Benchmark for B1-MoN (Fm-3m)

Band gap
- calculated, r2SCAN+SOC: 0.00 eV
- calculated, r2SCAN: 0.00 eV
- calculated, r2SCAN+rVV10: 0.00 eV
- calculated, revTPSS: 0.00 eV
- calculated, PBE+D2: 0.00 eV
- calculated, PW91: 0.00 eV
- calculated, PBE: 0.00 eV
- calculated, HSE06: 0.00 eV
- calculated, PBEsol: 0.00 eV
- calculated, LDA: 0.00 eV
- calculated, AM05: 0.00 eV
- calculated, LAK: 0.00 eV
- calculated, PBEsol+DMFT: 0.00 eV
- calculated, BLYP: 0.00 eV
- experiment: 0 eV (B1, a metal, no gap)